tetragonal Ga2AlNAs2 [I-4m2, no. 119], P = 2.5 GPa | HSE06 | volume 18.0 Å³/atom
monoclinic ordered Ca0.2Ba0.8Se0.6S0.4 [Cm, no. 8] | r2SCAN (remark: doubtful) | mean electron effective mass 0.44 m_e